DFT results

formula; symmetry; theory; result
YFe3Si2; P63/mmc; DFT-r2SCAN; cell volume per atom 15.0 Å^3/atom
Ag₃Mg₂Sc₂Zn; P4̄m2, #115; DFT-r2SCAN; "mean Bader effective charge QB of Sc 1.51 e; mean Bader effective charge QB of Mg 1.53 e; mean Bader effective charge QB of Ag -1.59 e; mean Bader effective charge QB of Zn -1.33 e"
Ti4Ta2Nb5; P-1; DFT-r2SCAN; "μ0M 0.12 T; P(EF) 11 %"
Ge₃La₄Zn; Pmm2, #25; DFT-r2SCAN; DOS at EF 0.47 per eV per atom